Relaxed structures from a DFT study of an O vacancy near the interface of HfO2 on GaN(0001)

They can include metastable forms and reference structures, such as a clean host or a free molecule. Learned potentials proposed many of the starting structures, and made any amorphous part.

A reaction's end (Ga75H6Hf36N75O72), relaxed in r2SCAN:
264
Lattice="11.4785 0 0 -0.4415 11.47 0 0.3635 -0.1144 23.3649" pbc="T T T"
N 6.718 0.413 0.077
N 8.949 2.592 0.068
N 5.783 3.362 0.071
N 2.566 3.969 0.101
N 10.98 4.718 0.135
N 4.896 6.37 0.103
N 1.833 7.02 0.131
N 10.249 7.869 0.095
N 0.995 10.246 0.102
N 0.568 1.576 0.17
N 6.999 8.63 0.204
N 4.166 9.339 0.212
N 8.012 5.63 0.264
N 9.327 10.917 0.324
N 3.668 0.967 0.363
Ga 4.374 4.557 0.712
Ga 0.555 8.424 0.704
Ga 8.814 9.07 0.727
Ga 8.482 0.836 0.781
Ga 10.731 2.902 0.809
Ga 7.55 3.779 0.777
Ga 1.262 5.255 0.795
Ga 9.837 6.101 0.823
Ga 5.839 10.072 0.844
Ga 2.796 10.585 0.764
Ga 5.392 1.614 0.871
Ga 2.244 2.192 0.888
Ga 6.63 6.852 0.939
Ga 3.558 7.596 0.882
Ga -0.339 11.374 0.983
N 8.466 0.749 2.748
N 7.574 3.803 2.749
N 4.44 4.56 2.713
N 0.511 8.379 2.707
N 8.881 9.121 2.725
N 5.376 1.527 2.803
N 2.264 2.246 2.824
N 10.675 2.99 2.78
N 1.354 5.304 2.757
N 9.777 6.088 2.776
N 6.663 6.841 2.844
N 3.574 7.606 2.811
N 5.823 9.963 2.797
N 2.725 10.654 2.758
N -0.377 11.402 2.879
Ga 6.71 0.26 3.429
Ga 3.604 0.966 3.407
Ga 8.9 2.522 3.409
Ga 5.794 3.323 3.393
Ga 2.692 4.046 3.405
Ga 11.082 4.787 3.413
Ga 8.02 5.575 3.43
Ga 4.885 6.319 3.427
Ga 1.794 7.089 3.402
Ga 10.222 7.879 3.388
Ga 7.128 8.651 3.412
Ga 4.053 9.404 3.404
Ga 0.977 10.126 3.429
Ga 9.307 10.899 3.413
Ga 0.501 1.735 3.462
N 5.8 3.295 5.348
N 6.697 0.222 5.371
N 3.594 0.974 5.36
N 0.492 1.744 5.401
N 8.895 2.509 5.371
N 2.696 4.048 5.367
N 11.086 4.797 5.375
N 8.012 5.575 5.383
N 4.905 6.337 5.374
N 1.806 7.09 5.368
N 10.212 7.862 5.36
N 7.127 8.63 5.368
N 4.04 9.385 5.362
N 0.946 10.141 5.384
N 9.322 10.908 5.368
Ga 8.459 0.721 6.017
Ga 5.365 1.496 5.969
Ga 2.265 2.252 5.994
Ga 10.654 3.024 6.041
Ga 7.571 3.785 6
Ga 4.467 4.555 5.994
Ga 1.363 5.31 6.026
Ga 9.781 6.08 6.028
Ga 6.675 6.851 6.009
Ga 3.574 7.608 6.003
Ga 0.489 8.362 6.024
Ga 8.889 9.129 6.024
Ga 5.803 9.902 5.999
Ga 2.716 10.658 5.998
Ga 11.089 11.423 6.008
N 5.373 1.476 7.909
N 2.261 2.251 7.941
N 4.477 4.552 7.938
N 5.794 9.889 7.948
N 2.709 10.657 7.947
N 11.529 -0.03 7.962
N 8.46 0.699 7.968
N 10.659 3.021 8.004
N 7.578 3.776 7.951
N 1.356 5.305 7.999
N 9.778 6.066 7.997
N 6.669 6.853 7.972
N 3.566 7.603 7.967
N 0.479 8.361 7.983
N 8.888 9.129 7.982
Ga 3.606 0.984 8.538
Ga 5.798 3.255 8.534
Ga 6.681 0.196 8.58
Ga 0.507 1.745 8.636
Ga 8.894 2.482 8.6
Ga 2.716 4.03 8.558
Ga 7.996 5.571 8.588
Ga 4.897 6.334 8.597
Ga 1.804 7.092 8.619
Ga 7.12 8.643 8.633
Ga 4.034 9.388 8.593
Ga 0.931 10.164 8.569
Ga 9.347 10.903 8.64
Ga 11.077 4.787 8.709
Ga 10.189 7.852 8.653
N 6.679 0.173 10.526
N 3.634 0.991 10.463
N 5.795 3.237 10.461
N 2.753 4.021 10.497
N 7.969 5.563 10.54
N 0.927 10.171 10.505
N 0.544 1.749 10.606
N 8.859 2.444 10.552
N 4.872 6.337 10.567
N 1.785 7.088 10.61
N 10.178 7.848 10.613
N 7.109 8.66 10.588
N 4.02 9.395 10.551
N 9.368 10.902 10.606
N 11.08 4.766 10.728
Ga 7.537 3.755 11.038
Ga 8.426 0.638 11.148
Ga 2.354 2.248 11.125
Ga 4.513 4.511 11.125
Ga 6.664 6.876 11.135
Ga 0.455 8.424 11.127
Ga 2.698 10.7 11.077
Ga 5.386 1.472 11.156
Ga 1.443 5.245 11.158
Ga 3.557 7.636 11.19
Ga 11.569 -0.039 11.251
Ga 9.705 6.075 11.299
Ga 5.76 9.918 11.262
Ga 10.59 2.9 11.412
Ga 8.872 9.131 11.352
O 7.507 3.671 12.92
H 8.848 9.223 12.902
O 2.516 11.026 12.861
O 5.383 1.274 12.966
O 2.538 2.405 13.026
O 4.824 4.23 12.953
O 2.117 5.282 12.97
O 6.418 6.912 12.982
O 0.628 8.628 13.004
O 0.333 0.088 13.121
O 8.294 0.568 13.079
O 9.253 6.233 13.073
O 3.402 7.89 13.079
O 5.64 9.922 13.133
H 11.308 3.831 13.287
H 0.442 4.148 13.639
Hf 0.707 1.958 13.945
Hf 8.763 2.427 13.868
Hf 1.576 7.07 13.895
Hf 6.462 5.12 14.066
Hf 3.916 0.847 14.156
Hf 5.152 8.051 14.182
Hf 1.227 10.214 14.319
Hf 3.4 4.362 14.371
O 4.723 6.057 14.616
Hf 6.866 11.066 14.609
O -0.006 6.023 14.703
O 9.11 4.088 14.959
Hf 9.455 6.208 15.002
O 6.837 8.998 14.983
O 1.835 0.826 15.1
O 10.479 1.861 15.236
O 3.063 10.498 15.187
O 1.564 3.389 15.285
O 2.443 5.928 15.447
O 5.577 0.404 15.536
O 7.751 1.737 15.478
O 4.009 2.528 15.48
O 1.485 8.292 15.489
O 7.466 6.277 15.556
O 6.021 4.106 15.747
O -0.149 10.159 15.784
O 8.553 10.762 15.847
O 4.3 8.416 16.107
O 9.701 7.962 16.223
Hf 0.72 4.973 16.346
Hf 10.743 0.206 16.629
Hf 5.989 2.244 16.687
Hf 7.867 8.899 16.663
Hf 9.382 3.17 16.847
O 9.968 5.275 16.859
Hf 4.196 10.429 16.858
Hf 2.995 7.171 16.999
Hf 2.522 2.271 17.062
O 6.245 10.195 17.129
Hf 0 8.612 17.181
O 4.68 5.896 17.303
O 2.43 4.405 17.419
Hf 6.701 5.484 17.408
O 0.852 1.216 17.52
O 7.559 3.483 17.535
O 0.706 6.614 17.532
O 11.392 3.605 17.579
O 3.559 0.552 17.704
O 6.934 7.526 17.878
O 2.048 8.932 17.87
O 9.808 1.466 17.971
O 4.439 2.874 18.105
O 10.623 10.238 18.166
O 6.12 0.948 18.337
O 8.201 9.608 18.67
Hf 3.86 4.791 18.807
O 8.419 5.814 18.829
O 4.428 9.858 18.844
Hf 10.39 5.65 18.86
O 3.094 6.769 19.06
O 10.399 7.687 19.118
Hf 11.529 2.272 19.174
O 5.898 4.876 19.247
Hf 6.381 10.598 19.161
O 2.133 2.689 19.303
Hf 4.325 1.188 19.618
O 10.088 3.74 19.628
Hf 7.924 7.616 19.705
Hf 2.858 8.954 19.719
Hf 9.647 10.5 19.944
O 11.398 0.585 20.296
O 8.366 0.198 20.426
O 6.436 8.937 20.429
O 2.342 10.741 20.363
O 5.712 0.088 20.735
O 5.555 2.535 20.686
O 1.386 5.125 20.696
O 1.342 7.905 20.834
O 3.92 4.734 20.956
O 9.034 8.773 21.009
O 10.084 5.914 21.068
O 3.997 7.941 21.132
Hf 6.167 4.438 21.163
O 6.908 6.483 21.173
O 11.169 9.888 21.236
O 2.969 1.509 21.333
O 11.687 2.865 21.28
O 7.942 3.44 21.265
Hf 10.834 7.855 21.306
Hf 2.148 3.361 21.425
Hf 2.631 6.46 21.423
Hf 7.093 1.363 21.503
Hf 1.437 -0.032 21.62
Hf 10 3.935 21.665
Hf 5.788 8.036 22.056
H 8.276 5.755 22.638
H 3.99 0.956 22.709
H 9.79 10.799 22.677

A reaction's end (Ga75H6Hf36N75O72), relaxed in r2SCAN:
264
Lattice="11.4785 0 0 -0.4415 11.47 0 0.3635 -0.1144 23.3649" pbc="T T T"
N 6.719 0.421 0.078
N 8.95 2.607 0.08
N 5.778 3.382 0.08
N 2.566 3.979 0.107
N 10.98 4.726 0.143
N 4.89 6.385 0.117
N 1.834 7.027 0.137
N 10.249 7.874 0.095
N 0.996 10.255 0.105
N 0.573 1.594 0.178
N 6.999 8.638 0.201
N 4.164 9.349 0.207
N 8.01 5.639 0.269
N 9.33 10.931 0.322
N 3.673 0.981 0.368
Ga 4.372 4.572 0.721
Ga 0.555 8.432 0.7
Ga 8.816 9.081 0.721
Ga 8.484 0.85 0.783
Ga 10.734 2.915 0.818
Ga 7.547 3.791 0.783
Ga 1.261 5.263 0.801
Ga 9.836 6.108 0.824
Ga 5.839 10.079 0.841
Ga 2.8 10.598 0.765
Ga 5.397 1.631 0.873
Ga 2.248 2.204 0.896
Ga 6.63 6.863 0.942
Ga 3.555 7.61 0.887
Ga -0.336 11.392 0.983
N 4.448 4.577 2.723
N 0.517 8.398 2.704
N 8.885 9.142 2.723
N 8.472 0.768 2.752
N 5.386 1.545 2.807
N 2.273 2.261 2.832
N 10.682 3.006 2.789
N 7.58 3.819 2.756
N 1.361 5.32 2.764
N 9.78 6.105 2.78
N 6.669 6.86 2.848
N 3.582 7.625 2.816
N 5.83 9.981 2.798
N 2.733 10.671 2.759
N -0.372 11.419 2.881
Ga 6.719 0.278 3.435
Ga 3.615 0.983 3.41
Ga 8.907 2.539 3.415
Ga 5.803 3.339 3.402
Ga 2.701 4.062 3.408
Ga 11.088 4.805 3.415
Ga 8.023 5.591 3.433
Ga 4.892 6.338 3.43
Ga 1.8 7.109 3.398
Ga 10.227 7.9 3.381
Ga 7.134 8.67 3.413
Ga 4.062 9.423 3.406
Ga 0.985 10.145 3.427
Ga 9.312 10.919 3.417
Ga 0.508 1.752 3.466
N 6.715 0.247 5.382
N 3.612 0.996 5.363
N 0.505 1.766 5.407
N 8.909 2.533 5.38
N 5.817 3.315 5.361
N 2.714 4.066 5.368
N 11.097 4.821 5.38
N 8.017 5.594 5.386
N 4.917 6.357 5.378
N 1.82 7.117 5.362
N 10.22 7.893 5.353
N 7.138 8.653 5.371
N 4.056 9.411 5.365
N 0.96 10.166 5.383
N 9.329 10.937 5.376
Ga 11.542 -0.026 6.008
Ga 8.473 0.752 6.038
Ga 5.381 1.517 5.981
Ga 2.282 2.271 5.992
Ga 10.667 3.045 6.043
Ga 7.589 3.805 6.015
Ga 4.484 4.575 6
Ga 1.384 5.336 6.01
Ga 9.785 6.112 6.012
Ga 6.685 6.875 6.013
Ga 3.589 7.633 6.001
Ga 0.5 8.386 6.014
Ga 8.897 9.157 6.025
Ga 5.818 9.928 6.008
Ga 2.731 10.681 6
N 5.395 1.501 7.923
N 2.284 2.27 7.939
N 4.5 4.572 7.945
N 2.729 10.683 7.948
N 11.543 -0.007 7.966
N 8.482 0.748 8.001
N 10.685 3.052 8.015
N 7.608 3.796 7.974
N 1.39 5.337 7.975
N 9.779 6.111 7.972
N 6.683 6.881 7.976
N 3.588 7.633 7.963
N 0.493 8.387 7.971
N 8.896 9.166 7.984
N 5.816 9.923 7.96
Ga 3.628 1.008 8.549
Ga 6.703 0.227 8.605
Ga 0.536 1.762 8.624
Ga 5.824 3.278 8.55
Ga 2.734 4.049 8.553
Ga 11.098 4.853 8.639
Ga 8.009 5.601 8.592
Ga 4.912 6.36 8.6
Ga 1.826 7.125 8.604
Ga 10.202 7.89 8.641
Ga 7.133 8.669 8.646
Ga 4.056 9.416 8.599
Ga 0.951 10.185 8.561
Ga 8.931 2.522 8.65
Ga 9.358 10.934 8.652
N 3.659 1.012 10.472
N 5.839 3.26 10.479
N 2.765 4.035 10.49
N 7.981 5.594 10.543
N 0.95 10.191 10.493
N 6.719 0.214 10.554
N 0.583 1.757 10.606
N 11.105 4.886 10.62
N 4.883 6.358 10.567
N 1.807 7.123 10.585
N 10.19 7.896 10.597
N 7.121 8.684 10.605
N 4.046 9.422 10.555
N 9.38 10.933 10.617
N 8.969 2.514 10.662
Ga 7.572 3.794 11.085
Ga 4.528 4.529 11.117
Ga 1.465 5.285 11.13
Ga 0.474 8.447 11.117
Ga 2.718 10.719 11.08
Ga 11.587 -0.038 11.238
Ga 8.464 0.675 11.206
Ga 5.407 1.499 11.181
Ga 2.39 2.268 11.162
Ga 6.671 6.898 11.152
Ga 3.569 7.662 11.19
Ga 10.787 3.069 11.259
Ga 9.713 6.135 11.274
Ga 5.78 9.949 11.289
Ga 8.886 9.16 11.361
H 0.173 3.496 12.691
H 10.259 1.97 12.893
O 4.772 4.205 12.944
O 2.078 5.288 12.933
H 8.872 9.227 12.91
O 2.513 11.005 12.864
O 5.361 1.286 12.985
O 7.486 3.661 12.964
O 9.27 6.234 13.048
O 6.398 6.884 12.992
O 0.615 8.618 12.993
O 0.341 0.042 13.103
O 8.216 0.51 13.124
O 2.552 2.37 13.055
O 3.379 7.88 13.073
O 5.618 9.905 13.159
Hf 0.594 1.92 13.927
Hf 1.533 7.046 13.89
Hf 8.668 2.357 13.955
Hf 6.371 5.089 14.08
Hf 3.879 0.845 14.156
Hf 5.115 8.016 14.185
Hf 3.282 4.299 14.315
Hf 1.208 10.202 14.32
O 4.666 6.032 14.616
O 11.442 5.992 14.682
Hf 6.819 10.999 14.667
O 9.194 4.02 14.96
Hf 9.433 6.15 14.979
O 6.825 8.928 14.985
O 1.804 0.828 15.098
O 1.432 3.395 15.177
O 3.028 10.481 15.196
O 10.44 1.785 15.318
O 2.399 5.884 15.429
O 3.941 2.524 15.486
O 1.462 8.262 15.485
O 5.529 0.396 15.554
O 7.718 1.676 15.555
O 7.452 6.207 15.551
O 6.009 4.059 15.765
O 11.314 10.13 15.79
O 8.542 10.703 15.867
O 4.273 8.386 16.103
O 9.689 7.911 16.215
Hf 0.677 4.934 16.317
Hf 10.721 0.158 16.66
Hf 5.95 2.216 16.72
Hf 7.865 8.843 16.66
Hf 9.381 3.123 16.884
O 9.947 5.245 16.869
Hf 4.16 10.393 16.855
Hf 2.973 7.12 16.984
Hf 2.487 2.217 17.052
O 6.226 10.18 17.09
Hf -0.009 8.569 17.173
O 4.654 5.852 17.3
O 2.408 4.338 17.37
Hf 6.684 5.442 17.416
O 0.698 6.578 17.518
O 0.835 1.168 17.551
O 7.546 3.452 17.553
O 11.379 3.563 17.581
O 3.535 0.519 17.719
O 6.913 7.49 17.879
O 2.046 8.898 17.86
O 9.793 1.421 18.018
O 4.408 2.826 18.118
O 10.626 10.184 18.186
O 6.109 0.919 18.358
O 8.188 9.575 18.66
Hf 3.82 4.741 18.796
O 8.397 5.784 18.836
O 4.424 9.818 18.835
Hf 10.372 5.623 18.854
O 3.066 6.724 19.053
O 10.399 7.651 19.116
Hf 6.37 10.565 19.141
Hf 11.511 2.246 19.192
O 5.863 4.831 19.244
O 2.102 2.699 19.323
Hf 4.305 1.139 19.636
O 10.068 3.718 19.627
Hf 7.907 7.584 19.71
Hf 2.848 8.914 19.708
Hf 9.641 10.469 19.947
O 11.389 0.558 20.317
O 8.353 0.159 20.421
O 6.43 8.914 20.425
O 2.348 10.715 20.353
O 5.701 0.042 20.737
O 5.531 2.494 20.704
O 1.357 5.114 20.735
O 1.343 7.883 20.838
O 3.897 4.702 20.951
O 9.029 8.743 21.003
O 10.055 5.895 21.073
O 3.996 7.913 21.121
Hf 6.148 4.401 21.157
O 6.883 6.457 21.174
O 11.168 9.856 21.235
O 2.95 1.483 21.334
O 11.657 2.847 21.289
O 7.925 3.404 21.261
Hf 10.832 7.826 21.3
Hf 2.12 3.341 21.438
Hf 2.632 6.433 21.434
Hf 7.083 1.322 21.489
Hf 1.44 -0.064 21.615
Hf 9.978 3.921 21.667
Hf 5.778 8.026 22.057
H 8.27 5.759 22.642
H 3.988 0.971 22.715
H 9.791 10.822 22.675

A reaction's end (Ga75H6Hf36N75O72), relaxed in r2SCAN:
264
Lattice="11.4785 0 0 -0.4415 11.47 0 0.3635 -0.1144 23.3649" pbc="T T T"
N 6.718 0.413 0.077
N 8.948 2.592 0.067
N 5.782 3.362 0.07
N 2.565 3.969 0.1
N 10.979 4.718 0.135
N 4.896 6.37 0.102
N 1.832 7.02 0.131
N 10.249 7.869 0.095
N 0.994 10.246 0.102
N 0.567 1.576 0.17
N 6.998 8.63 0.203
N 4.165 9.339 0.212
N 8.011 5.63 0.264
N 9.326 10.916 0.324
N 3.667 0.967 0.363
Ga 4.373 4.557 0.712
Ga 0.554 8.424 0.704
Ga 8.813 9.07 0.727
Ga 8.482 0.836 0.781
Ga 10.731 2.902 0.809
Ga 7.549 3.779 0.776
Ga 1.262 5.255 0.795
Ga 9.836 6.101 0.823
Ga 5.838 10.072 0.844
Ga 2.795 10.585 0.764
Ga 5.392 1.614 0.871
Ga 2.243 2.192 0.887
Ga 6.629 6.852 0.939
Ga 3.557 7.596 0.882
Ga -0.339 11.375 0.983
N 8.466 0.749 2.748
N 7.574 3.803 2.749
N 4.439 4.56 2.713
N 0.51 8.379 2.707
N 8.88 9.121 2.725
N 5.375 1.527 2.803
N 2.264 2.246 2.824
N 10.675 2.99 2.779
N 1.354 5.304 2.757
N 9.776 6.088 2.776
N 6.662 6.842 2.844
N 3.574 7.605 2.811
N 5.822 9.962 2.797
N 2.724 10.654 2.758
N -0.378 11.402 2.879
Ga 6.71 0.26 3.429
Ga 3.603 0.966 3.407
Ga 8.9 2.522 3.409
Ga 5.794 3.323 3.393
Ga 2.691 4.046 3.405
Ga 11.082 4.787 3.412
Ga 8.019 5.575 3.43
Ga 4.884 6.319 3.426
Ga 1.793 7.089 3.402
Ga 10.222 7.879 3.388
Ga 7.127 8.651 3.412
Ga 4.052 9.404 3.404
Ga 0.977 10.126 3.429
Ga 9.306 10.899 3.413
Ga 0.5 1.735 3.462
N 5.799 3.295 5.348
N 6.697 0.222 5.371
N 3.593 0.975 5.359
N 0.491 1.744 5.4
N 8.895 2.509 5.371
N 2.696 4.048 5.367
N 11.086 4.797 5.375
N 8.011 5.575 5.383
N 4.905 6.336 5.374
N 1.805 7.09 5.368
N 10.212 7.862 5.36
N 7.127 8.63 5.368
N 4.039 9.385 5.362
N 0.946 10.141 5.384
N 9.321 10.908 5.368
Ga 8.458 0.721 6.017
Ga 5.365 1.496 5.969
Ga 2.264 2.252 5.993
Ga 10.654 3.024 6.04
Ga 7.57 3.786 5.999
Ga 4.466 4.555 5.994
Ga 1.363 5.31 6.026
Ga 9.78 6.08 6.028
Ga 6.674 6.851 6.009
Ga 3.573 7.608 6.003
Ga 0.488 8.362 6.024
Ga 8.888 9.13 6.024
Ga 5.802 9.902 5.999
Ga 2.715 10.658 5.998
Ga 11.089 11.423 6.007
N 5.373 1.476 7.909
N 2.261 2.251 7.94
N 4.476 4.552 7.938
N 5.794 9.889 7.948
N 2.708 10.657 7.946
N 11.529 -0.03 7.962
N 8.459 0.699 7.968
N 10.658 3.021 8.003
N 7.577 3.776 7.95
N 1.356 5.305 7.998
N 9.778 6.066 7.997
N 6.668 6.853 7.972
N 3.565 7.603 7.967
N 0.479 8.361 7.983
N 8.887 9.129 7.982
Ga 3.606 0.984 8.538
Ga 5.797 3.255 8.534
Ga 6.68 0.196 8.579
Ga 0.506 1.745 8.635
Ga 8.893 2.482 8.599
Ga 2.715 4.03 8.558
Ga 7.995 5.571 8.588
Ga 4.896 6.335 8.597
Ga 1.804 7.092 8.619
Ga 7.12 8.643 8.633
Ga 4.034 9.388 8.593
Ga 0.93 10.164 8.569
Ga 9.346 10.903 8.64
Ga 11.076 4.787 8.708
Ga 10.189 7.852 8.653
N 6.678 0.174 10.526
N 3.634 0.991 10.463
N 5.795 3.237 10.461
N 2.752 4.022 10.497
N 7.968 5.564 10.54
N 0.927 10.171 10.505
N 0.544 1.749 10.605
N 8.858 2.444 10.551
N 4.871 6.338 10.567
N 1.784 7.088 10.61
N 10.178 7.848 10.613
N 7.108 8.661 10.588
N 4.019 9.395 10.551
N 9.368 10.902 10.605
N 11.079 4.766 10.727
Ga 7.537 3.756 11.038
Ga 8.425 0.638 11.148
Ga 2.354 2.249 11.124
Ga 4.513 4.511 11.125
Ga 6.663 6.876 11.135
Ga 0.455 8.425 11.127
Ga 2.697 10.7 11.076
Ga 5.386 1.472 11.156
Ga 1.442 5.245 11.158
Ga 3.557 7.636 11.19
Ga 11.569 -0.039 11.251
Ga 9.705 6.075 11.299
Ga 5.76 9.918 11.262
Ga 10.59 2.899 11.41
Ga 8.872 9.131 11.351
O 7.508 3.671 12.92
H 8.848 9.221 12.902
O 2.516 11.028 12.861
O 5.383 1.274 12.966
O 2.537 2.407 13.026
O 4.823 4.229 12.953
O 2.117 5.284 12.97
O 6.419 6.913 12.982
O 0.628 8.629 13.004
O 0.333 0.089 13.121
O 8.294 0.569 13.079
O 9.255 6.233 13.074
O 3.402 7.891 13.079
O 5.64 9.922 13.133
H 11.305 3.831 13.284
H 0.434 4.152 13.642
Hf 0.707 1.959 13.946
Hf 8.764 2.428 13.869
Hf 1.576 7.071 13.895
Hf 6.461 5.12 14.066
Hf 3.916 0.848 14.156
Hf 5.152 8.051 14.182
Hf 1.227 10.216 14.318
Hf 3.398 4.362 14.37
O 4.722 6.057 14.615
Hf 6.865 11.067 14.609
O -0.006 6.024 14.704
O 9.109 4.089 14.96
Hf 9.454 6.209 15.003
O 6.836 8.998 14.983
O 1.836 0.828 15.1
O 10.479 1.861 15.236
O 3.063 10.499 15.187
O 1.564 3.39 15.285
O 2.443 5.928 15.447
O 5.577 0.404 15.536
O 7.751 1.738 15.478
O 4.009 2.529 15.48
O 1.485 8.293 15.489
O 7.465 6.278 15.556
O 6.021 4.107 15.748
O -0.149 10.16 15.784
O 8.553 10.763 15.847
O 4.3 8.417 16.107
O 9.701 7.963 16.222
Hf 0.72 4.974 16.346
Hf 10.743 0.207 16.63
Hf 5.989 2.245 16.688
Hf 7.866 8.9 16.663
Hf 9.382 3.171 16.848
O 9.966 5.276 16.86
Hf 4.196 10.429 16.858
Hf 2.995 7.172 16.998
Hf 2.522 2.272 17.062
O 6.244 10.196 17.129
Hf 0 8.613 17.181
O 4.68 5.897 17.302
O 2.429 4.406 17.419
Hf 6.701 5.485 17.409
O 0.852 1.217 17.519
O 7.558 3.483 17.537
O 0.705 6.615 17.532
O 11.391 3.605 17.579
O 3.559 0.552 17.705
O 6.935 7.527 17.878
O 2.048 8.933 17.87
O 9.807 1.467 17.971
O 4.439 2.875 18.106
O 10.623 10.238 18.166
O 6.12 0.948 18.337
O 8.201 9.61 18.671
Hf 3.859 4.792 18.807
O 8.418 5.815 18.83
O 4.427 9.859 18.844
Hf 10.389 5.651 18.86
O 3.093 6.77 19.06
O 10.396 7.688 19.118
Hf 11.528 2.273 19.174
O 5.897 4.877 19.247
Hf 6.381 10.599 19.161
O 2.131 2.69 19.302
Hf 4.325 1.188 19.618
O 10.088 3.741 19.628
Hf 7.924 7.617 19.706
Hf 2.857 8.954 19.719
Hf 9.647 10.501 19.945
O 11.399 0.585 20.296
O 8.366 0.199 20.426
O 6.436 8.938 20.429
O 2.342 10.741 20.363
O 5.712 0.088 20.735
O 5.554 2.536 20.685
O 1.385 5.126 20.695
O 1.342 7.906 20.834
O 3.919 4.734 20.955
O 9.034 8.774 21.01
O 10.084 5.914 21.068
O 3.997 7.941 21.132
Hf 6.166 4.439 21.163
O 6.907 6.484 21.173
O 11.169 9.889 21.236
O 2.969 1.51 21.332
O 11.685 2.865 21.279
O 7.941 3.441 21.265
Hf 10.833 7.856 21.306
Hf 2.147 3.361 21.424
Hf 2.63 6.46 21.424
Hf 7.092 1.363 21.503
Hf 1.437 -0.031 21.62
Hf 9.999 3.936 21.665
Hf 5.787 8.036 22.056
H 8.275 5.756 22.638
H 3.99 0.955 22.709
H 9.79 10.798 22.677
